HSE06 run on SiC (F-43m), Sn migration by the vacancy mechanism, 3C, on Si's site, paired with a vacancy of Si, charge -1, unpaired electrons: 1 (remark: The final single points moved r2SCAN's barrier by -0.13 eV, so it depends on the k-points, or on which electronic state a run finds; At the lowest form or the saddle a carrier is only weakly bound, and spreads over much of the supercell) finished: three-dimensional migration energy = 4.60 eV, highest transition-state energy among solute hops = 3.76 eV